First-principles data

Formula, System, Method, Remark, BDE(0 K) [eV]
gas-phase dissociation NEt → CH3CHN + H, parent molecule: ethylnitrene, ωB97M-V//ωB97X-D3(BJ), not checked against measurements, 1.27